Q: What does r2SCAN meta-GGA give for a (011)-oriented surface of alpha-anhydrous magnesium sulfate?
A: The specific surface energy is 0.62 J m-2.

Q: What does r2SCAN meta-GGA give for the (015) surface of V3B4 (Immm)?
A: The specific surface energy is 3.31 J m-2.

Q: What does r2SCAN meta-GGA give for a (001)-oriented surface of intermetallic ReRh2Pt2 (I4/mmm, No. 139)?
A: The specific surface energy is 1.92 J m-2.

Q: What does r2SCAN meta-GGA give for a (110)-oriented surface of V-phase Ti4Ni4Si7 (no spin)?
A: The specific surface energy is 2.07 J m-2.

Q: What does r2SCAN meta-GGA give for a (211)-oriented surface of BaLa2S4 (barium lanthanum sulfide) (I-42d, No. 122)?
A: The specific surface energy is 0.69 J m-2.

Task: estimate the r2SCAN meta-GGA result for a (01-12)-oriented surface of FeCrO3 (iron chromium oxide) (R3c, No. 161) (remark: may be polar).
Answer: specific surface energy 1.46 J m-2

Task: estimate the r2SCAN meta-GGA result for the (110) surface of Ni3Si (Pm-3m) (no spin).
Answer: specific surface energy 2.55 J m-2

Task: estimate the r2SCAN meta-GGA result for a (110)-oriented surface of D03 trimanganese silicide.
Answer: specific surface energy 1.78 J m-2

Q: What does r²SCAN+D4 give for a (302)-oriented surface of C2ONSF (Pca2_1, No. 29)?
A: The specific surface energy is 0.13 J m-2.

Task: estimate the r²SCAN+rVV10 result for a (10-1)-oriented surface of Sc2(SeO3)2(SeO4) (P2_1/c, No. 14).
Answer: specific surface energy 0.62 J m-2

Task: estimate the r2SCAN meta-GGA result for a (010)-oriented surface of LiCr2(PO4)3 (Cc, No. 9).
Answer: specific surface energy 1.07 J m-2

Q: What does r2SCAN meta-GGA give for a (10-13)-oriented surface of intermetallic TmMn6Sn6 (P6/mmm, No. 191) (remark: perhaps lowered by a distortion)?
A: The specific surface energy is 1.03 J m-2.

Task: estimate the r²SCAN+rVV10 result for a (001)-oriented surface of Ga2AlPSe3 (Cm, No. 8) (remark: may be polar).
Answer: specific surface energy 0.69 J m-2

Q: What does r2SCAN meta-GGA give for a (0001)-oriented surface of LaIr2O6 (lanthanum iridium oxide) (P-31m, No. 162)?
A: The specific surface energy is 1.02 J m-2.

Task: estimate the r2SCAN meta-GGA result for a (010)-oriented surface of beta-potassium silyl.
Answer: specific surface energy 0.19 J m-2

Q: What does r2SCAN meta-GGA give for a (010)-oriented surface of Mn3As (manganese arsenide) (Cmcm, No. 63)?
A: The specific surface energy is 0.88 J m-2.

Q: What does r²SCAN+rVV10 give for a (130)-oriented surface of Cs4InI5 (cesium indium iodide) (P4, No. 75)?
A: The specific surface energy is 0.21 J m-2.

Task: estimate the r2SCAN meta-GGA result for a (133)-oriented surface of intermetallic HfTa3Ga2 (Fmm2, No. 42).
Answer: specific surface energy 2.79 J m-2

Task: estimate the r2SCAN meta-GGA result for a (20-1)-oriented surface of Ti2MoC2 (titanium molybdenum carbide) (C2/m, No. 12).
Answer: specific surface energy 1.82 J m-2

Q: What does r2SCAN meta-GGA give for the (001) surface of Ti2NbTl (Cmcm)?
A: The specific surface energy is 1.81 J m-2.

Task: estimate the r2SCAN meta-GGA result for a (110)-oriented surface of Pr3Ge2Si2 (Immm, No. 71).
Answer: specific surface energy 0.91 J m-2

Task: estimate the r2SCAN meta-GGA result for a (10-1)-oriented surface of lithium monophosphide (P2_1/c, No. 14).
Answer: specific surface energy 0.41 J m-2

Task: estimate the r2SCAN meta-GGA result for the (001) surface of W2B (I4/mcm).
Answer: specific surface energy 3.18 J m-2

Task: estimate the r2SCAN meta-GGA result for a (101)-oriented surface of Hg3ZnTe4 (mercury zinc telluride) (I-42m, No. 121).
Answer: specific surface energy 0.24 J m-2